We ran the RPA on the rivals' mixture (on r2SCAN's orbitals) on SrS₂ [I4/mcm] and found that its ΔE_RPA relative to the competing phase mixture is -10 meV per atom.
When Sc₂AsSe [P6₃/mmc] is calculated with the RPA on the rivals' mixture (on r2SCAN's orbitals), the ΔE_RPA relative to the competing phase mixture is -9 meV per atom.